DFT results

We ran DFT (LDA) on DyLi2Pb (Fm-3m) and found that its DOS near E<sub>F</sub> (about ±0.2 eV) is 2.281 states/eV per atom, its average v<sub>F</sub> is 1.000 10⁵ m/s, its spin polarization near E<sub>F</sub> is -82.40 % and its highest spin magnetic moment among all atomic sites is 5.082 μB.